Computed values

crystal; space group; theory; result
Mg4GaSn4; I4/mmm; r2SCAN meta-GGA; "number of electrons in occupied 5p states per Sn atom 3.0; barycentre of the filled part of the Sn 5p band referenced to the Fermi energy -3.00 eV"
Ag₂AuBa₈Pt; P2/m; r2SCAN meta-GGA; "number of electrons in occupied 5d states per Au atom 9.8; barycentre of the filled part of the Au 5d band referenced to the Fermi energy -4.88 eV"